Simulation summary

According to MACE-MPA-0 (machine-learned potential), Nb3MoRu2 in P4/mmm (-2% biaxial strain in the (001) plane) has a strain energy Es of 12.98 meV atom⁻¹ and an average in-plane normal stress (+ tensile, − compressive) of -5.912 GPa.
At the PET-OMAD-S (machine-learned potential) level, AgCuHgZrS4 in I-4 shows a compression modulus of 68 GPa.
According to r2SCAN, Ti2NbGe2 in P4/mbm has an E_f of -0.68 eV/atom.
At the HSE06 level, ZnRhSi2 in P4/nmm shows an atomic volume of 14.5 Å^3/atom.
At the Stillinger-Weber (force field) level, Hg2Zn2Se3Te in C2 shows a modulus of rigidity (Hill average) of 23.89 GPa, a modulus of elasticity (Hill average) of 63.20 GPa, a Hill-averaged Poisson ratio of 0.323, an aggregate compressional wave velocity VP of 3.620 km/s, a polycrystalline shear wave velocity of 1.852 km/s and a Debye temperature from elastic constants of 206.6 K.
At the MVS level, Ba2CoOsO6 in I4/mmm (remark: not the ground state; doubtful) shows an average DOS within approximately ±0.4 eV of the Fermi level of 0.425 states/eV per atom, a spin polarization around the Fermi energy of -99.94 % and a maximum local spin moment of 2.939 μB.
At the HSE06 level, Be2AlGaSi2N6 in P1 shows a calculated lowest direct bandgap of 6.144 eV and a hole conductivity effective mass (directional harmonic mean) of 0.819 m_0.
At the HSE06 level, Cu2CdSiSe2Te2 in Fmm2 (-1.5% biaxial strain in the (100) plane) shows a calculated band gap Eg of 1.21 eV.
According to PET-OMat-S+D3(BJ) (machine-learned potential), Ga5Al3Se7S in P3m1 has a compression modulus of 31 GPa.
According to r2SCAN+rVV10, Cr2PdTe6 in P-31m (+0.5% uniaxial strain along [11-20]) has a magnetic moment per atom of 0.60 μ_B/atom.
At the r2SCAN level, AgIn in Pm-3m shows an average DOS within approximately ±0.2 eV of the Fermi level of 0.374 states/eV per atom and a mean Fermi velocity ⟨vF⟩ of 12.46 10⁵ m/s.
According to SevenNet-0 (machine-learned potential), Ba3Sc2HfO9 in P-3m1 (+1% biaxial strain in the (0001) plane) has a strain energy Es of 1.877 meV atom⁻¹ and an average in-plane normal stress (+ tensile, − compressive) of 1.999 GPa.
According to PBEsol, CdVO3 in I4/mcm (remark: doubtful) has an E_f of -1.88 eV/atom.
According to LDA, Au4CuIn in F-43m has an average DOS within approximately ±0.2 eV of the Fermi level of 0.395 states/eV per atom.
According to PBEsol, Si3As4 in P-43m (-1.5% uniaxial strain along [111]) has a strain energy Es of 1.892 meV atom⁻¹ and a uniaxial stress σ (positive in tension) of -1.884 GPa.
At the r2SCAN level, Ba2ZnSeO6 in R-3m shows an effective mass of electrons of 0.35 m_0.